Computed values

At the LAK on r²SCAN geometries level, an In atom (bonded to 6 O at 2.13 to 2.20 Å) in glassy InGaZnO4 (quenched structure 7, no defects) (remark: such values missed their lab check, which had only other elements; a learned potential made the glass) shows a ¹¹⁵In NQCC (C_Q) of 188 MHz.